Computed values

1. MgYScPd3 [I4/mmm]: MACE-MPA-0 (machine-learned potential) aggregate shear-wave velocity VS 2.017 km/s, ΘD (elastic) 254.0 K
2. Ba2Pd4Sn3Bi [P-4m2, #115]: PBEsol average DOS within approximately ±0.4 eV of the Fermi level 0.528 states/eV per atom
3. K3ScTa2O9 [P-3m1, #164], point defect V_Ta (q = 0), simulation box of 30 atoms: MS2 average DOS within approximately ±0.4 eV of the Fermi level 0.515 states/eV per atom
4. Hf3Pt2Se10 [C2/m, #12], two-dimensional crystal, 1L: rVV10 effective mass of electrons 0.55 m_e
5. Zr6NO2 [Pnnm, #58], (001) face, 14.6 Å slab: HSE06 theoretical VBM–CBM gap 0.0 eV
6. Y2ScCu3 [P4/mmm, #123]: PBEsol incompressibility 83 GPa
7. WMo5N6 [R32, #155]: r²SCAN a 4.958 Å, lattice parameter c 17.08 Å
8. ScCuSnS3 [Cmc21], (110) surface, 3.6 Å film: HSE12 theoretical direct band gap 2.952 eV
9. CaIrO4 [P21/c], (010) surface, 5.1 Å film: r²SCAN+D3(BJ)-ATM ionization energy 5.6 eV
10. TiV2NbO8 [Pm, #6]: r²SCAN (remark: doubtful: it includes the strain energy of another functional's geometry) ΔHf -2.8 eV/atom
11. ZrInAl2 [I-4m2, #119], (100) face, 4.0 Å slab: r²SCAN (remark: doubtful) average DOS within approximately ±0.2 eV of the Fermi level 0.668 states/eV per atom
12. Pb2CdSSe2 [I4mm, #107]: HSE06 theoretical direct band gap 1.330 eV
13. D022 WNi3, point defect V_W (q = 0), simulation box of 36 atoms: HSE06 average DOS within approximately ±0.4 eV of the Fermi level 0.383 states/eV per atom
14. spinel Mg2VO4, point defect Fe_V, 1/4 substitution: LDA (remark: doubtful: it includes the strain energy of another functional's geometry) substitution energy E_sub 2.6 eV
15. Nb6Mo5Mn [Immm, #71], point defect H_i (q = 0), 24 atoms per supercell, pure elements as reference: r²SCAN+rVV10 defect formation enthalpy ΔHf -0.2 eV
16. RaCa2As2 [P-3m1], (11-20) surface, 9.7 Å film: HSE06 theoretical direct band gap 1.578 eV
17. MgTiIrGa [F-43m, #216], point defect Ta_Ti, 1/16 substitution: SevenNet-l3i5 (machine-learned potential) substitution energy E_sub 0.7 eV
18. Rb2PoBr6 [I4/m, #87], point defect Te_Br (3-fold site), 1/24 substitution: r²SCAN net spin magnetic moment per cell 1 Bohr magnetons, maximum spin magnetic moment on a single atom 0.595 Bohr magnetons
19. V4W5 [C2/m, #12], (010) face, 4.3 Å slab: CHGNet 0.3.0 (machine-learned potential) surface energy σ 2.4 J/m2
20. FeCo4Ni8 [C2/m, #12], (100) face, 7.8 Å slab: HSE06 magnetization M 1.4 μ_B/atom
21. beta-cristobalite silica [I-42d, #122], point defect Ir_Si, dopant: Ir, 12.5%: HSE06 theoretical maximum gap around the Fermi energy 2.426 eV, theoretical energy of the lowest unoccupied state relative to the highest occupied state 2.426 eV, net spin magnetic moment per cell 1 Bohr magnetons, maximum spin magnetic moment on a single atom 0.499 Bohr magnetons [experimental value: undoped SiO2 (amorphous, fused silica): band gap 8.7 eV]
22. Ti4AlSiN2 [P-6m2, #187]: PET-MAD-S 1.6 (machine-learned potential) (remark: without LO-TO splitting) highest Γ-point phonon frequency 579 cm⁻¹
23. Ga2AlPSb2 [Cm], Ge substituting for Sb, 1 in 10: r²SCAN a 7.200 Å, b-axis length 12.49 Å, lattice parameter c 4.136 Å, mean dopant–neighbour distance over the 4 closest atoms 2.452 Å, volumetric strain based on volume per atom -1.555 %
24. Ba4Sr4Si3Ge [P-43m, #215]: HSE06 ρ_calc 3.630 g cm⁻³, average distance from each atom to its closest neighbor 3.396 Å, a 7.848 Å, average distance from Si to its 8 nearest neighbors 3.396 Å, average distance from Ge to its 8 nearest neighbors 3.405 Å
25. MgPt8 [I4/mmm, #139]: PET-OMAD-S (machine-learned potential) C44 100.3 GPa, VRH Poisson's ratio 0.352, longitudinal sound velocity vl (polycrystalline) 4.210 km/s, aggregate shear-wave velocity VS 2.012 km/s, ΘD (elastic) 273.4 K
26. ordered InAs0.2Sb0.8 [I-4, #82], (100) face, 10.2 Å slab: HISS+SOC (remark: doubtful: the cells may differ in a second way, such as a distortion that only some of them made, so their differences needn't come from the stated change) theoretical direct band gap 1.398 eV
27. SrAgAl2Si [Imm2, #44], (010) face, 4.4 Å slab: PBEsol work function φ 3.6 eV
28. Al6P5Sb [P3m1, #156], point defect Si_P (site 5 of 5), 1/15 substitution: PBEsol average DOS within approximately ±0.4 eV of the Fermi level 0.078 states/eV per atom
29. YScInAl [F-43m, #216], (110) face, 7.5 Å slab: rev-vdW-DF2 (remark: doubtful: it includes the strain energy of another functional's geometry) surface energy σ 1.2 J/m2
30. TlInF3 [C2/m, #12], (010) face, 4.4 Å slab: LDA electron affinity 3.6 eV
31. Ga4AlAsSb4 [Cm, #8], (010) face, 6.4 Å slab: HISS electron affinity 4.5 eV
32. Rb2Se5 [C2/m, #12], (010) face, 8.5 Å slab: MGGAC ionization energy 4.5 eV